{"compound": "gas-phase ion-pair formation e⁻ + SnCl2(OtBu) → SnCl(OtBu)⁺ + Cl⁻ + e⁻", "method": "r2SCAN-D4//ωB97X-D3(BJ)", "remark": "not checked against measurements", "0 K thermochemical limit for the reaction [eV]": 7.20}
{"compound": "free-standing (101) slab of polar orthorhombic (Pca21) ZrO2 with 8 cation layers", "system": "polar direction c, 37 Å² surface cell with 1 H⁺ attached to the negative face and 1 OH⁻ to the positive face", "method": "r2SCAN+rVV10", "remark": "not checked against measurements", "diagonal component of the surface stress tensor along the 5.06 Å cell edge (tension positive) [N/m]": 0.62, "surface stress perpendicular to the 5.06 Å cell edge (tensile positive) [N/m]": 5.14, "shear surface stress along the 5.06 Å cell edge (absolute value) [N/m]": 1.34}
{"compound": "homogeneous gas reaction ZnCl2 + SiH3 → ZnCl + SiH3Cl (abstraction route)", "method": "CCSD(T)//ωB97X-D3(BJ)", "remark": "the same calculation in ωB97M-V missed its lab check on activation energies; its basis overbinds saddles with such heavy atoms, so the barrier is probably too low", "enthalpic barrier at 298 K from infinitely separated reactants along the doublet reaction path [kJ/mol]": 16.0}
{"compound": "rearranged form of amorphous InGaZnO4 with OH", "system": "periodic surface cell, 1.16 nm² in area", "method": "r2SCAN+rVV10", "remark": "one patch of a glass that a learned potential made", "HOMO level of the slab's upper half relative to vacuum [eV]": -6.33, "E_CBM − E_vac for the slab's top half [eV]": -4.21}
{"compound": "NiCl2(10-14)", "system": "reaction Ni(NH3)* + 2 Cl* → Ni vacancy + NiCl2(NH3)(g) at a top Ni atom (originally bonded to 5 Cl), 1.44 nm² cell", "method": "ωB97M-V//r2SCAN+rVV10", "remark": "not checked against measurements", "energy cost of releasing the etch product from the surface into the gas phase [eV]": 3.42}
{"compound": "dissociation of adsorbed Ta(HBr)(NH)Br2 to adsorbed Ta(NH)Br2 and HBr on N-terminated ε-TaN(10-11)", "method": "r2SCAN+rVV10//rev-vdW-DF2", "remark": "the same calculation in rev-vdW-DF2 missed its lab check", "barrier height from the adsorbed reactant to the transition state [eV]": 0.46}
{"compound": "gas-phase dissociative electron attachment e⁻ + SiMe3(O2CH) → SiMe3⁻ + O2CH", "method": "PBE0-D3(BJ)//ωB97X-D3(BJ)", "remark": "not checked against measurements", "0 K thermochemical limit for the reaction [eV]": 4.38}
{"compound": "amorphous In-Ga-Zn oxide (In:Ga:Zn = 4:1:1)", "system": "O atom (bonded to 3 In; 3.09 Å from the defect) at an O vacancy holding two H (charge 0; as two H on metals; the missing O was bonded to 3 In and 1 Zn; nearest metals In at 2.1 Å, In at 2.1 Å, In at 2.1 Å, In at 3.3 Å and In at 3.8 Å)", "method": "LAK on r2SCAN geometries", "remark": "such values missed their lab check; a learned potential made the glass; includes a lasting rearrangement of the glass", "NQCC C_Q for ¹⁷O [MHz]": 2.38}
{"compound": "interstitial Fe inside the layer in free-standing monolayer 2H-MoSe2", "method": "r2SCAN+rVV10", "remark": "the same atoms are lower as another defect; not checked against measurements", "binding energy of the free neutral atom to the sheet (positive if bound) [eV]": 1.41}
{"compound": "bare Ru(0001)", "system": "tricarbonyl(trimethylenemethane)ruthenium adsorbed on a full inhibitor layer of pentanenitrile (bound by BuCN → C5H8N* + ½ H2; 2.5 per nm²), 1.57 nm² cell", "method": "r2SCAN+rVV10", "nearest-neighbour distance from the molecule's H to surface Ru [Å]": 3.04, "z-position of the precursor Ru relative to the top heavy atom of the undisturbed layer [Å]": 2.7, "net Bader charge of the adsorbed molecule [e]": -0.03}
{"compound": "tetragonal MoSi2", "space_group": "No. 139", "system": "free-standing 0.68 nm thick (110) film, 3-atomic-layer slab, ordered H adsorption on the top side at a coverage of 5.6 × 10¹⁴ atoms/cm², conduction along [1-1-1] at 300 K", "method": "r2SCAN", "remark": "not checked against measurements", "conductance per unit width in the ballistic limit [G₀/nm]": 3.41, "G_ballistic/A [×10¹⁵ S/m²]": 0.389, "ballistic conductance per unit area normalised by its bulk value": 2.88, "conductivity normalised by its bulk value at the same constant τ": 1.92, "ballistic conductance relative to the clean film along the same crystal direction": 0.686}
{"compound": "Cl_O defect in a-In-Zn-O (In/Zn = 5/1)", "system": "O site, originally CN = 3 with r(O–In) = 2.04, 2.07, 2.11 Å", "method": "HISS", "remark": "a learned potential made the glass; not checked against measurements; one site in one model", "charge-state transition level (+1/-1) under the CBM [eV]": -1.52}